Simulation summary

Formula, Symmetry, Method, Result
MgCd2NpO6, P21/c, r²SCAN+U, "electrons per atom (filled shells, Cd 4d) 9.9; band centre from the valence band top (filled shells, Cd 4d) -6.67 eV; electrons per atom (filled shells, Np 6d) 1.8; band centre from the valence band top (filled shells, Np 6d) -3.57 eV; electrons per atom (filled shells, Np 5f) 3.6; band centre from the valence band top (filled shells, Np 5f) -1.44 eV"
Zn4CdSe4S, #44, r²SCAN, "electrons per atom (filled shells, S 3p) 5.2; band centre from the valence band top (filled shells, S 3p) -2.61 eV"
AlGaZn2Sc4, #166, r²SCAN, "electrons per atom (filled shells, Ga 4p) 2.9; band centre from the Fermi level (filled shells, Ga 4p) -2.24 eV; electrons per atom (filled shells, Al 3p) 2.9; band centre from the Fermi level (filled shells, Al 3p) -2.34 eV"
Sn2Ti6Si, #189, r²SCAN, "electrons per atom (filled shells, Si 3p) 3.2; band centre from the Fermi level (filled shells, Si 3p) -3.05 eV"